Simulation summary

DFT-HSE06 gives Zn at the In position (Zn_{In}) in bixbyite diindium trioxide [Ia-3, No. 206] a trap level Et − Ev (0/-) of 0.81 eV and a trap depth Ec − Et (0/-) of 1.79 eV. DD-RSH-CAM gives F at the Se position (F_{Se}) in wurtzite beryllium selenide a trap level Et − Ev (+/0) of 3.14 eV, a trap depth Ec − Et (+/0) of 1.43 eV, a trap level Et − Ev (0/-) of 3.16 eV and a trap depth Ec − Et (0/-) of 1.41 eV. r²SCAN with HSE06 band edges predicts that As on Ge's site in Sr3Al3Ge2SbO14 [P321] has a trap level Et − Ev (+/-) of 4.08 eV and a trap depth Ec − Et (+/-) of 1.38 eV. r²SCAN with HSE06 band edges predicts that the H interstitial (H_{i}) in AlIn2N3 [Cmc21, No. 36] has a trap level Et − Ev (+/0) of 2.04 eV and a trap depth Ec − Et (+/0) of 0.02 eV. DFT-HSE06 predicts that Mg at the La position (Mg_{La}) in WLa6O12 [R-3, No. 148] has a trap level Et − Ev (2+/+) of 0.76 eV, a trap depth Ec − Et (2+/+) of 3.81 eV, a trap level Et − Ev (+/-) of 1.41 eV and a trap depth Ec − Et (+/-) of 3.16 eV. DFT-HSE06 predicts that an In vacancy defect (Vac_{In}) in InZn3AgS5 [P1, No. 1] (site 1a at 0.5 0.74 0.2) (remark: further charges may be stable) has a trap level Et − Ev (+/-) of 0.97 eV, a trap depth Ec − Et (+/-) of 1.44 eV, a trap level Et − Ev (-/3-) of 1.72 eV and a trap depth Ec − Et (-/3-) of 0.69 eV. DFT-HSE06 predicts that H at the O position (H_{O}) in α-aluminum(III) oxide (remark: further charges may be stable) has a trap level Et − Ev (+/-) of 7.00 eV and a trap depth Ec − Et (+/-) of 1.09 eV. DFT-r2SCAN gives the vacancy–N complex (Vac_{Zn}–N_{Te}) in zinc-blende ZnTe (remark: N_Te–v_Zn can rearrange into a lower defect) a trap level Et − Ev (-/2-) of 0.30 eV and a trap level Et − Ev (2-/3-) of 1.19 eV.